crystal & symmetry & system & theory & remark & result \\
\hline
rutile SnO2 & P42/mnm & vacancy of O, charge 0, atom: Sn with 5 O at 2.06 to 2.07 Å, 2.0 Å from the defect & PBEsol ΔSCF on r²SCAN geometries & such values missed their lab check, which had only other elements; less sure, as charge may have moved towards the hole & Sn 3d XPS chemical shift relative to the defect-free host -0.17 eV \\
baddeleyite-type HfO2 & - & (Sn_Hf–O_i) defect complex, charge +2, atom: Sn with 7 O at 2.04 to 2.44 Å, part of the defect & HSE06 ΔSCF on r²SCAN geometries & such values missed their lab check, which had only other elements & ΔEB(Sn 3d) relative to Sn_Hf (q = 0) 0.70 eV \\
α-quartz SiO2 & P3221 & N on O's site next to Sn on Si's site, charge -1, atom: Sn with 1 N at 1.90 Å and 3 O at 1.95 to 1.97 Å, part of the defect & HSE06 ΔSCF on r²SCAN geometries & such values missed their lab check, which had only other elements & ΔEB(Sn 3d) relative to Sn_Si (q = 0) -2.16 eV \\